DFT results

## Y10Ga3As3 [P-62m]
PBEsol results
formation enthalpy: -0.88 eV per atom